First-principles data

triclinic InSeO3F (001) [P-1], d_slab = 13.0 Å | r²SCAN (remark: doubtful: it includes the strain energy of another functional's geometry) | specific surface energy: 0.35 J m⁻²
tetragonal In$_{2}$CuPSe$_{2}$ [I$\bar{4}$m2, #119] | SevenNet-0 (machine-learned potential) | bulk modulus B: 53 GPa
monoclinic Ag$_{5}$Pd$_{4}$ [C2/m, #12], copper on the palladium site (next to 8 Ag and 4 Pd), 1 in 16 | SG4 (remark: doubtful: it includes the strain energy of another functional's geometry) | energy of substitution: 0.09 eV
Li2ZnGeO4 [Pmn21], neutral Ge vacancy, 32-atom cell | HSE | computed gap between the highest occupied and lowest unoccupied levels: 2.538 eV | total spin moment per cell: 4 Bohr magnetons | largest local spin magnetic moment μ$_{spin}$: 0.815 Bohr magnetons
cubic Y$_{2}$CaO$_{4}$ [Fd$\bar{3}$m, #227] | HSE | mean atomic volume: 15.7 Å³ per atom
monoclinic Ni$_{6}$PdFe$_{2}$ [C2/m, #12], (001) slab, 21.4 Å film | HSE | computed band gap: 0.00 eV
tetragonal CoFe$_{7}$ [I4/mmm, #139] | r²SCAN | average DOS within approximately ±0.4 eV of the Fermi level: 0.610 states/eV per atom | electron spin polarization in an energy window around E$_{F}$: -38.81 % | largest local spin magnetic moment μ$_{spin}$: 2.652 Bohr magnetons
Ga$_{6}$Ir$_{4}$Y, (001)-oriented film, about 9 Å thick (on the ordered crystal's own axes) | LDA | average DOS within approximately ±0.2 eV of the Fermi level: 0.530 states/eV per atom
monoclinic AuCa$_{2}$Sr$_{2}$ [C2/m, #12], neutral gold vacancy, 30-atom cell, from the pure elements | r2SCAN-L (remark: doubtful: it includes the strain energy of another functional's geometry) | formation energy E$_{f}$: 1.88 eV
La2NiCuO6 [R-3], (11-20) surface, 8.2 Å film | GGA-PBEsol | specific surface energy: 1.13 J m⁻²
tetragonal In$_{4}$AgAu [P4/mmm, #123], platinum on the silver site, 1 in 4 | MS1 | average DOS within approximately ±0.4 eV of the Fermi level: 0.330 states/eV per atom
tetragonal WNbO$_{4}$ [I4$_{1}$md, #109], (110) slab, 4.9 Å film | r²SCAN | computed band gap: 0.00 eV
Ba2SrBi2 [P-3m1] | GGA-PBEsol | elastic stiffness coefficient c$_{44}$: 13.76 GPa | highest zone-center phonon frequency of the computed cell: 101.6 1/cm | excess enthalpy over a mechanical mixture of P$\bar{3}$m1 Sr$_{3}$Bi$_{2}$ and P$\bar{3}$m1 Ba$_{3}$Bi$_{2}$: 17.09 meV/atom | VRH Poisson's ratio: 0.314 | longitudinal acoustic velocity (polycrystalline average): 2.638 km s⁻¹ | v$_{t}$ (polycrystal): 1.373 km s⁻¹
orthorhombic Sn$_{4}$RhLa$_{2}$ [Amm2, #38] | r²SCAN | mean atomic volume: 27.1 Å³ per atom
triclinic MnBa$_{2}$As$_{2}$O$_{8}$ [P$\bar{1}$, #2] | HSE | computed widest gap in the density of states around E$_{F}$: 3.626 eV | computed gap between the highest occupied and lowest unoccupied levels: 3.626 eV | largest local spin magnetic moment μ$_{spin}$: 4.357 Bohr magnetons
Cs2PbSn2Te4 [C2/m], (010) surface, 8.8 Å film | GGA-PBEsol | specific surface energy: 0.28 J m⁻²